| Compound | Symmetry | Theory | Result |
|---|---|---|---|
| tetragonal AuIrNSr2 | P4/mmm | r²SCAN | bulk modulus B 80 GPa |
| orthorhombic CuNi3 | Pnma | r²SCAN | number of electrons in occupied 3d states per Ni atom 8.8; Ni 3d-band center vs. E_F (occupied states) -2.10 eV; number of electrons in occupied 3d states per Cu atom 9.7; Cu 3d-band center vs. E_F (occupied states) -3.03 eV |